DFT results

0.25 ML O(hcp)/Ru(0001)-(2×2), Cl atom (bonded to Zr, and to 2 Ru of the surface) of intact adsorbed ZrCl4, surface concentration Γ = 0.99 nm⁻²; r2SCAN on r2SCAN+rVV10 geometries; ground-state partial charge on Cl from Bader analysis -0.58 e; net Bader charge of the core-ionized chlorine atom, core-hole charge included -0.04 e; adsorbate Bader electron gain in the core-hole state (overstates charge transfer) 0.58
a-Al2O3 functionalized with OH at 7.2 groups/nm², Cl atom (bonded to Hf; accepting an H bond from O; Cl-Hf 2.47 Å; one of 2 alike) of intact adsorbed HfCl4, surface concentration Γ = 0.90 nm⁻²; r2SCAN on r2SCAN+rVV10 geometries (remark: one small patch, and a learned potential made the glass; the surface is metastable, as it has a lower form; a bond of the surface opens); ground-state partial charge on Cl from Bader analysis -0.67 e; net Bader charge of the core-ionized chlorine atom, core-hole charge included 0.05 e; adsorbate Bader electron gain in the core-hole state (overstates charge transfer) 0.18; difference between the highest and lowest initial-state Cl 2p3/2 shifts of like atoms 0.18 eV
bare Si(100) p(2×2) surface with tilted dimers, Cl atom (bonded to Ta; Cl-Ta 2.25 Å; one of 2 alike) of intact adsorbed TaCl5, surface concentration Γ = 0.85 nm⁻²; r2SCAN on r2SCAN+rVV10 geometries (remark: partly dissociated, with a bond stretched by over 18%; at best metastable, as a reacted form is lower); ground-state partial charge on Cl from Bader analysis -0.47 e
silanol-terminated SiO2 (α-cristobalite, (101) face) with 4.9 single ≡Si–OH sites per nm², Cl atom (in Cl3HOW; bonded to W; accepting an H bond from O) of the adsorbed product of the step O-WCl4* + H2O → O-WCl3(OH)* + HCl (earlier: WCl5 binds at O-H and loses Cl as HCl), surface concentration Γ = 0.61 nm⁻²; r2SCAN on r2SCAN+rVV10 geometries (remark: the product may have lower forms); ground-state partial charge on Cl from Bader analysis -0.60 e; net Bader charge of the core-ionized chlorine atom, core-hole charge included 0.06 e; adsorbate Bader electron gain in the core-hole state (overstates charge transfer) 0.15